| Crystal | Space group | Method | Computed E$_{g}$ [eV] |
|---|---|---|---|
| TaTiIr10 | Pmmm | HSE06 | 0.00 |